[r2SCAN] O vacancy with 2 neighboring O replaced by 2 N, near the a-La2O3/a-SiO2 interface, at a depth of 1.8 Å in amorphous La2O3 from interface 1 (remark: one site in one model; one charge is only metastable; the glass itself may hold the carrier; the defect moves or rebonds away from this site; includes a wider rearrangement of the stack; the same calculation in HSE06 missed its lab check): E(0/-1) − E_V, with E_V of amorphous La2O3 = 3.86 eV
[HSE06] rutile SnO2 (No. 136), nitrogen-antimony pair (N_{O}–Sb_{Sn}), charge +1, spin 1/2, about Cs symmetry, nucleus: Sn with 5 O at 2.04 to 2.13 Å and 1 N at 2.14 Å, 2.14 Å from the atom with the most spin: Voronoi atomic spin population ρ = -0.006 electrons, local s-channel spin population (PAW-sphere projection) = -0.007 electrons, integrated p spin density inside the atomic PAW sphere = -0.008 electrons, d-orbital spin population in the atom's PAW sphere = 0.001 electrons, f-orbital spin population in the atom's PAW sphere = 0.003 electrons
[r2SCAN] W(Sn) Σ3 (111)/[1-10] symmetric tilt grain boundary, bcc W host with Sn at the boundary, one solute per 0.70 nm² of GB, occupying the W site that is most compressed (remark: this method missed its lab check): energy change on moving the solute from a substitutional site in bulk W to the segregation site = -0.67 eV
[r2SCAN molecular dynamics] pristine monoclinic HfO2(-111), one impact of a neutral 50 eV Xe atom, perpendicular incidence, aimed 0.1 Å off the highest Hf atom, path 1.69 Å from O (at the top) and 0.10 Å from Hf (0.9 Å below the top), substrate at 0 K, at maximum force on the projectile (remark: one trajectory, not a mean): force on the incident particle = 99.1 eV/Å, distance r from the incident particle to the nearest Hf atom = 1.69 Å, instantaneous penetration depth of the projectile from the topmost host atom (negative above it) = -0.65 Å, E_kin of the projectile = 8.95 eV
[PW6B95-D3(BJ)//ωB97X-D3(BJ)] GaF3·CH3C(O)OH adduct preceding gas-phase protolysis to Ga(CH3C(O)O)F2 and HF, S = 0 (remark: not checked against measurements): enthalpy at 298 K with respect to the infinitely separated reactants = -151.1 kJ mol⁻¹
[optB88-vdW//rev-vdW-DF2] reaction NiH(tmeda)Cl* + H* → Ni(tmeda)Cl* + H2* on Al-terminated Ni2Al3(10-11), tmeda: tetramethylethylenediamine (remark: the same calculation in rev-vdW-DF2 missed its lab check): activation barrier with respect to the separately adsorbed reactants = 1.51 eV
[ωB97M-V/SMD//B3LYP-D4] the aqueous cleavage of the Si-N bond of Si(CH3)(NH2)2-NHSiH3 (a cluster model of SiCN) by OH⁻ with N(CH3)4⁺, 3 further explicit waters, etchant at 1 mol/L, its parts already together, associative path (remark: this method missed its lab check): free energy of the pre-reaction complex with respect to the isolated reactants at 25 °C = 25.6 kJ mol⁻¹, Gibbs free energy of the first transition state (Si-O bond formation) relative to the separated reactants at 25 °C = 71.3 kJ mol⁻¹, Gibbs energy of the addition intermediate at 25 °C measured from the isolated reactants = 44.4 kJ mol⁻¹, G_rel of transition state 2 (H transfer and Si–N bond rupture, 25 °C, zero at the isolated reactants) = 69.5 kJ mol⁻¹, Gibbs free energy change from the separated reactants to the product complex at 25 °C = -17.0 kJ mol⁻¹
[TASK on r2SCAN geometries] GaAlAs2:Cd (P-4m2, 12.5% of Al sites, [Cd] = 1.4×10²¹ cm⁻³), ordered alloy, neutral dopants in a periodic supercell, undoped r2SCAN lattice parameters, without SOC (remark: not checked against measurements): height of the zone-center valley above the bottom of the conduction band in the pure host = 0.159 eV, shift of the Γ-point conduction band valley relative to E_C after doping = -0.031 eV, undoped-host energy of the Γ–M conduction valley 0.94 of the way from Γ toward M, measured from the CBM = 0.352 eV, variation with doping of E_c − E_CBM for the valley at 0.94 of the way from Γ to M = 0.049 eV
[rev-vdW-DF2] reaction SiH3Cl* → SiH3* + Cl* on Si-terminated CoSi2(111) precovered with 3.6 CO per nm², 1.12 nm² surface supercell (remark: this method missed its lab check on clean surfaces' barriers): transition-state energy relative to the adsorbed reactant = 0.80 eV, reverse E_a relative to isolated adsorbed products = 1.21 eV, apparent activation barrier, referenced to the gas-phase reactant = 0.41 eV, transition-state destabilisation relative to the clean surface, both energies referenced to the gas (positive = less stable) = -0.05 eV
[HSE06] interstitial H in amorphous In-Nb-O with an In/Nb atomic ratio of 5/1 (remark: a learned potential made the glass; not checked against measurements; in r2SCAN it would probably ionise first at some sites): standard deviation over sites of the lowest single-hop migration barrier for H moving between metal atoms, charge state -1 = 0.38 eV
[r2SCAN+rVV10 on r2SCAN geometries] Si(111), with one H on each top Si atom, then modified (added H: 10.4 per nm²), recoil ejection of H from the surface, kick along the outward normal to the H atom, which has 1 H-Si bond to the surface and is outermost, 1.15 nm² cell at 0 K (remark: the same calculation in r2SCAN missed its lab check on differences between elements' cohesive energies): energy to remove a neutral H atom to infinity without relaxation = 3.67 eV
[r2SCAN+rVV10//rev-vdW-DF2] CH2C on Ir(100) (remark: the same calculation in rev-vdW-DF2 missed its lab check): ΔE_f [CH4(g)/H2(g) reference] = 1.42 eV
[HSE06-D3(BJ)//r2SCAN+rVV10] (100) facet of HfF4, ligand transfer F* + SiCl2(CH3)2 → Cl* + SiFCl(CH3)2, which hands Cl to a top Hf atom (originally bonded to 6 F), surface unit cell of 1.52 nm² (remark: not checked against measurements): energy of the deepest minimum found relative to the separated reactants = -1.30 eV, reaction energy from the strongest-bound state located to the separated products = 1.08 eV
[r2SCAN+rVV10 on rescaled rev-vdW-DF2 geometries] Ru_Si defect 2.6 Å beneath the Si/Ti-terminated (0001) surface of Ti5Si3 (remark: the same calculation in rev-vdW-DF2 missed its lab check on pure metals; the slab may have a lower magnetic state; run without spin, though it may be magnetic; reference state: run without spin, though it may be magnetic): energy change on moving the impurity to this site from an equivalent site 5.1 Å below the surface = -0.39 eV
[HSE06] interstitial H in amorphous In2O3 (in cells of 150 atoms), 150-atom supercell, sample 4, E_F at the CBM, referenced to ½H2 (remark: a learned potential made the glass; the activation energy is too high, to judge by measurements on In-Ga-Zn oxides): E_form,min + E_mig (long-range), charge +1 = -0.41 eV
[r2SCAN+rVV10] pristine Rh(111) slab, band of the antisymmetric Ru-C stretch of CH bonded to two C and Ru (mixed with the skeletal bend at CH bonded to two C and Ru; 2 modes per cell) at the reacting site after the step RuCp2 → Ru(C5H5)* + C5H5*, 1.0 nm² supercell (remark: such values missed their lab check in r2SCAN+rVV10; the product may have lower forms): harmonic band position averaged over modes with intensities as weights = 325 cm-1, harmonic frequency of the deuterated isotopologue (D replacing H) = 303 cm-1
[LAK with a full core hole on r2SCAN geometries] amorphous In-Ga oxide (In:Ga = 1:2), O atom (neighbours Ga at 1.85 Å (which has 5 O), Ga at 1.91 Å (6 O), In at 2.07 Å (6 O)), defect-free, quenched sample 1, 1 eV broadening, energy scale calibrated to ZnO's measured peak (remark: such values missed their lab check; a learned potential made the glass): O K-edge onset energy (σ = 0.25 Mb) = 532.22 eV, O K-edge XAS intensity-weighted average energy (IWAE, 528–548 eV) = 539.10 eV, position of the 1st of 5 absorption peaks at the O K edge = 533.7 eV, E_peak (O K-edge XAS, 2nd of 5 peaks) = 534.9 eV, O K-edge absorption peak energy (3rd of 5 peaks) = 538.8 eV, oxygen K-edge absorption peak energy (4th of 5 peaks) = 540.4 eV
[r2SCAN+rVV10 on rev-vdW-DF2 geometries] pristine (0001) facet of Ti, ordered monolayer of the carboxylic acid C9H18O2 (R-COOH → RCOO* + ½ H2, R = octyl), areal density 5.39 nm⁻², 2-molecule supercell (remark: this kind of calculation missed its lab check; r2SCAN+rVV10's magnetism here may be an artefact; such changes were mostly too negative; a carboxylate has bent over, and binds through its carbon too; without spin, though the layer may be magnetic): work function change upon coating = -1.65 eV
[DD-r2SCAN] Ge, aluminum-sulfur pair (Al_{Ge}–S_{Ge}), total spin moment of 0 μB in the +1 charge state and 1 μB in the 0 charge state (remark: depends on the cell's size; such values missed their lab check): photon energy of vertical emission on electron capture at charge +1, if radiative = 0.23 eV, vertical electron photoionization energy of the defect in charge state 0 = 0.30 eV, vertical transition energy for radiative hole capture, initial charge state 0 = 0.40 eV, vertical optical ionization energy, hole to the valence band, initial charge state +1 = 0.48 eV
[rev-vdW-DF2] fully dehydroxylated α-quartz SiO2(0001) (siloxane-terminated), band of the rock of CH3 bonded to N (mixed with the antisymmetric deformation of CH3 bonded to N; the highest in wavenumber of 4 such; one mode per cell) at the reacting site after the step SiMe3(NMe2) → SiMe3* + NMe2*, 1.4 nm² supercell (remark: such values missed their lab check in r2SCAN+rVV10; the product may have lower forms): ω_harm = 1267 cm-1
[r2SCAN-D4//ωB97X-D3(BJ)] gas-phase dissociative electron attachment e⁻ + BMe2(hfac) → BMe(hfac)⁻ + CH3, hfac: hexafluoroacetylacetonato (remark: not checked against measurements): thermochemical reaction threshold ΔE(0 K) = -0.24 eV
[r2SCAN with HSE06 band edges] cubic Al8SbAs7 (No. 216), palladium at an interstitial site, ordered structure, atoms exchanged with the bulk elements (remark: a lower state may be missing; not checked against measurements): E_form (E_F at midgap) = 0.79 eV, equilibrium charge state for a mid-gap Fermi level = 0.00 e
[ωB97M-V/C-PCM//B3LYP-D4] the aqueous cleavage of the Si-Sb bond of SiF3-SbH2 (a cluster model of antimony-doped silicon) by F⁻, 3 further explicit waters, etchant at 1 mol/L, associative path (remark: this method missed its lab check; no saddle was found, so a constrained structure stands in for it): Gibbs free energy of the first transition state (Si-F bond formation) relative to the separated reactants at 25 °C = 43.0 kJ mol⁻¹
[r2SCAN on r2SCAN+rVV10 geometries] amorphous phase of GeSe2, one HF molecule, most stable site in a single supercell, center 3.02 Å from the nearest unperturbed host atom, shortest guest–host distance d(H–Se) = 2.25 Å (remark: not checked against measurements; a learned potential made the glass): incorporation energy relative to the isolated gas species (negative if bound) = -0.32 eV